Simulation summary

Calculations on orthorhombic LaTiO3 in Pnma, #62 with optPBE-vdW yield a D(E) averaged from about 0.4 eV below to about 0.4 eV above EF of 0.506 states/eV per atom.

With PBEsol, we obtain for the (001) surface of Ba2Mg2ScBi4 in C2/m (21.6 Å film) a work function of 2.69 eV.

With MACE-MPA-0 (machine-learned potential), we obtain for the (11-20) surface plane of C3 Cr1 Mo1 W1 in P3m1, #156 (8.5 Å film) a surface energy σ of 3.23 J/m².

Calculations on Al3 Cu2 Pt1 Ti4 in Amm2, #38 with r²SCAN yield a D(E) averaged from about 0.4 eV below to about 0.4 eV above EF of 0.622 states/eV per atom, a spin polarization ratio near the Fermi energy of 3.71 % and a highest spin magnetic moment among all atomic sites of 0.651 μ_B.

Calculations on the (110) surface plane of Au1 Ni1 Ta1 Ti1 in P4mm, #99 (9.0 Å film) with HISS (remark: doubtful: it includes the strain energy of another functional's geometry) yield a surface energy σ of 2.30 J/m².

With HSE06, we obtain for Ti substituting for V (site 4 of 4) in Ba8V7O22 in R-3m (1 in 7) a total magnetic moment per cell of 6 μ_B and a highest spin magnetic moment among all atomic sites of 1.975 μ_B.

Calculations on Zr at the Ta position (Zr_Ta) (next to 7 Mo and 7 Ta) in Mo2 Ta3 in R-3m, #166 (1 in 21) with r2SCAN+D3(BJ)-ATM yield a substitution energy of 0.64 eV.

With r2SCAN0, we obtain for N at the O position (N_O) (site 1 of 3) in Ga2 Ge1 O4 in Ama2, #40 (1 in 24) a computed HOMO-LUMO gap of 3.397 eV, a total magnetic moment per cell of 1 μ_B and a highest spin magnetic moment among all atomic sites of 0.690 μ_B.

Calculations on the (110) surface of Y4ScS4 in I4/m (11.9 Å film) with PBEsol yield a work function of 2.80 eV.

Calculations on Ir3 Mg2 Sb1 in P-3m1, #164 with SevenNet-0 (machine-learned potential) yield a modulus of rigidity (Hill average) of 37.45 GPa, a polycrystalline Young's modulus (Hill) of 105.0 GPa, a second-order elastic constant C11 of 225.1 GPa, a second-order elastic constant C12 of 145.3 GPa, a second-order elastic constant C13 of 143.3 GPa and a second-order elastic constant C33 of 298.1 GPa.

Calculations on Ag25 Ge2 in R-3m, #166 (far pair) with HSE06 (remark: doubtful: it includes the strain energy of another functional's geometry) yield a pair interaction energy (negative = attractive) of 0.074 eV.

With PBEsol, we obtain for the (100) surface plane of Ge2 Ta1 Zr2 in P4/mbm, #127 (10.4 Å film) a D(E) averaged from about 0.2 eV below to about 0.2 eV above EF of 0.837 states/eV per atom.